Compound; System; Theory; Remark; Result
clean Cu(111) surface; "reaction HfCp(NMe2)3 → C11H22HfN3* + H* (by C-H scission; HfCp(NMe2)3 = (cyclopentadienyl)tris(dimethylamido)hafnium) at a full inhibitor layer of aniline (bound by aniline → C6H6N* + ½ H2; 5.4 per nm²), less one molecule per cell,, 1.48 nm² cell, gas at 10 Pa"; transition-state theory on optB88-vdW//r2SCAN+rVV10; "not checked against measurements; a product has no bond to the surface, and might desorb; an unconfirmed saddle; with estimated vibrations"; log10 of the rate constant of the reverse reaction in s⁻¹ at 250 °C -3.0
bare TiN(100); "reaction Mo(C6H6)2 → C12H11Mo* + H* (by C-H scission, on the surface's metal atoms) at a full inhibitor layer of aniline (bound by aniline → C6H6N* + ½ H2; 4.5 per nm²), 1.78 nm² cell, gas at 10 Pa"; transition-state theory on rev-vdW-DF2//r2SCAN+rVV10; "not checked against measurements; a spectator ligand has slipped on or left its metal; other bonds change too; with estimated vibrations"; log10 of the rate constant of the reverse reaction in s⁻¹ at 250 °C 12.5
clean Mo(110) surface; "reaction [C2H5O]* + HfCl4 → Cl* + [C2H5O]HfCl3 at a full inhibitor layer of ethanol (bound by EtOH → C2H5O* + ½ H2; 5.9 per nm²), less one molecule per cell,, 1.54 nm² cell, gas at 10 Pa"; transition-state theory on r2SCAN+rVV10; "not checked against measurements; from a constrained structure, not a true saddle; the reference layer relaxed to a lower form; the top may be a constrained point on the way into the layer; with estimated vibrations"; "log10 of the rate constant of the reverse reaction in s⁻¹ at 250 °C -0.7; log10 of the reactive sticking probability at 250 °C -5.9"
amorphous Al₂O₃ with 7.2 OH/nm²; "reaction [C5H7O2]* + HfCl4 → Cl* + [C5H7O2]HfCl3* at a full inhibitor layer of acetylacetone (enol) (bound by Hacac + OH* → C5H7O2* + H2O; 3.6 per nm²), 1.11 nm² cell, gas at 10 Pa"; transition-state theory on r2SCAN+rVV10; "not checked against measurements; a product has no bond to the surface, and might desorb; an unconfirmed saddle; one patch of a glass that a learned potential made; the slab has a lower form; with estimated vibrations"; log10 of the rate constant of the reverse reaction in s⁻¹ at 250 °C -3.0